Compound, Symmetry, System, Method, Result
CaLa₂InO, "P4/mmm, tetragonal", "neutral In-on-La antisite (In_La), supercell size: 30 atoms", HISS, DOS within ~0.4 eV of EF 0.391 states/eV per atom
NaC₂O₂, "P2₁/c, monoclinic", "K dopant on a Na site (K_Na), substituted fraction x = 1/8", hybrid DFT (HSE06), theoretical maximum bandgap in the neighbourhood of the Fermi energy 4.061 eV; theoretical energy gap between occupied and unoccupied states 4.061 eV